DFT results

HSE06 hybrid DFT run on h-BN (space group P63/mmc), O–O complex (O_N–O_N), at the measured lattice, charge +1, spin 1/2, about Cs symmetry, nucleus: B with 1 N at 1.46 Å and 2 O at 1.56 Å, with the most spin (remark: in a test radical the isotropic part was over 25% off the all-electron value) finished: boron-11 hyperfine tensor eigenvalue closest to zero = 487 MHz, middle ¹¹B hyperfine tensor eigenvalue (ordered by magnitude) = 488 MHz, ¹¹B hyperfine tensor eigenvalue of largest magnitude = 604 MHz, core spin-polarisation contribution to the ¹¹B Fermi contact term = -39.3 MHz